First-principles data

Calculations on Sn2CaMg2S5 [I4/mmm] with PET-OMat-S (machine-learned potential) yield a ΔH_f of -1.10 eV atom⁻¹. With MACE-MPA-0 (machine-learned potential), we obtain for Co4B3 [C2/c] a ΔH_f of -0.28 eV atom⁻¹. Calculations on Hf2BaSrO6 [Fm-3m] with PBEsol yield a ΔH_f of -3.49 eV atom⁻¹. Calculations on Zn2MgS2Se [P3m1] with LAK yield a ΔH_f of -1.23 eV atom⁻¹. With PBEsol, we obtain for VNb4C5 [R-3m] a ΔH_f of -0.59 eV atom⁻¹. Calculations on ordered InP0.8As0.2 [Imm2] with SevenNet-l3i5 (machine-learned potential) yield a ΔH_f of -0.23 eV atom⁻¹. Calculations on InSc6YN8 [Cmmm] with r2SCAN (remark: doubtful: it includes the strain energy of another functional's geometry) yield a ΔH_f of -1.87 eV atom⁻¹. Calculations on ReSnS4 [P-6m2] with r2SCAN+D3(BJ) yield a ΔH_f of -0.30 eV atom⁻¹. With revTPSS, we obtain for PdIrSr2O6 [I4/m] (remark: doubtful: it includes the strain energy of another functional's geometry) a ΔH_f of -1.50 eV atom⁻¹. With PBEsol, we obtain for BaSrCrBiSe6 [F-43m] (remark: doubtful: it includes the strain energy of another functional's geometry) a ΔH_f of -0.75 eV atom⁻¹. Calculations on GeZnO2 [Cmmm] with rSCAN (remark: doubtful: it includes the strain energy of another functional's geometry) yield a ΔH_f of -1.05 eV atom⁻¹. With SCAN, we obtain for PbHfSrBaO6 [F-43m] a ΔH_f of -2.81 eV atom⁻¹. Calculations on BiSb3Se6 [R3m] with PBE+D3(BJ) yield a ΔH_f of -0.30 eV atom⁻¹. Calculations on Nb2TaP3 [Immm] with PBE (remark: doubtful: it includes the strain energy of another functional's geometry) yield a ΔH_f of -0.59 eV atom⁻¹. Calculations on Ca2InN [Cmcm] with r2SCAN (remark: doubtful: it includes the strain energy of another functional's geometry) yield a ΔH_f of -0.85 eV atom⁻¹. Calculations on CuGaO2 [Cmc21] with r2SCAN+rVV10 (remark: doubtful: it includes the strain energy of another functional's geometry) yield a ΔH_f of -1.23 eV atom⁻¹.